DFT results

Task: estimate the RPBE//rev-vdW-DF2 result for the elementary step CHCHCHCO* + * → CHCHCH* + CO* on Rh(211).
Answer: activation barrier from the adsorbed reactant 0.14 eV